Compound & Symmetry & Method & Result & measured \\
\hline
AgF2 & P41212 & r2SCAN meta-GGA & crystal density 5.76 g/cm³; cohesion energy 2.85 eV atom⁻¹ & AgF2 (orthorhombic, Pbca): density 5.942 g/cm³ \\
ScHS & P$\bar{6}$m2 & r2SCAN meta-GGA & crystal density 3.47 g/cm³; energy relative to competing phases -62 meV per atom; cohesion energy 4.67 eV atom⁻¹ & - \\
LaPdAuSn2 & P4/nmm & r2SCAN meta-GGA & crystal density 9.52 g/cm³; cohesion energy 4.35 eV atom⁻¹; DOS at the Fermi level 0.47 per eV per atom & - \\
GeSbH$_4$Cl$_3$ & R3m & r²SCAN+D4 & crystal density 2.36 g/cm³; energy relative to competing phases 93 meV per atom & - \\
Ti2Co4GeAs & P4/mmm & r2SCAN meta-GGA & crystal density 8.09 g/cm³; cohesion energy 4.81 eV atom⁻¹; DOS at the Fermi level 0.181 per eV per atom & - \\
YCu$_2$Be$_3$ & P6/mmm & r2SCAN meta-GGA & crystal density 5.24 g/cm³; energy relative to competing phases 34 meV per atom; cohesion energy 4.06 eV atom⁻¹; DOS at the Fermi level 0.49 per eV per atom & - \\
La$_4$Au$_3$Zn$_4$Si$_3$ & Amm2 & r2SCAN meta-GGA & crystal density 8.02 g/cm³; energy relative to competing phases 21 meV per atom; DOS at the Fermi level 0.61 per eV per atom & - \\
Tl2HgSiS4 & I-42m & r²SCAN+rVV10 & crystal density 6.56 g/cm³; energy relative to competing phases 23 meV per atom; cohesion energy 3.38 eV atom⁻¹ & - \\
CoMnO$_3$ & R3c & r²SCAN+U & crystal density 5.62 g/cm³; energy relative to competing phases 76 meV per atom & - \\
Zr$_5$Sb$_3$ & P6$_3$/mcm & r²SCAN+rVV10 & crystal density 7.63 g/cm³; energy relative to competing phases 20 meV per atom; cohesion energy 5.58 eV atom⁻¹; DOS at the Fermi level 0.70 per eV per atom & - \\
ScRhBi & P-62m & r2SCAN meta-GGA & crystal density 9.78 g/cm³; energy relative to competing phases 43 meV per atom; cohesion energy 4.61 eV atom⁻¹; DOS at the Fermi level 0.51 per eV per atom & - \\
Rb$_2$TcF$_6$ & P$\bar{3}$m1 & r2SCAN meta-GGA & crystal density 4.31 g/cm³; energy relative to competing phases -67 meV per atom; cohesion energy 4.32 eV atom⁻¹ & - \\
VTcCl$_6$ & R$\bar{3}$ & r²SCAN+U & crystal density 3.42 g/cm³ & - \\
Al2Se3 & Cc & r²SCAN+rVV10 & crystal density 3.89 g/cm³; cohesion energy 4.11 eV atom⁻¹ & density 3.91 g/cm³ (monoclinic); Al2Se3 (phase not stated): cohesive energy 3.93 eV per atom (heats of formation) \\
Re$_5$RuB$_2$ & Cm & r2SCAN meta-GGA & crystal density 17.87 g/cm³; energy relative to competing phases 12 meV per atom; cohesion energy 7.26 eV atom⁻¹; DOS at the Fermi level 0.42 per eV per atom & - \\
Nb$_2$MnSi$_2$ & P4/mbm & r2SCAN meta-GGA & crystal density 6.58 g/cm³; cohesion energy 5.70 eV atom⁻¹; DOS at the Fermi level 0.237 per eV per atom & - \\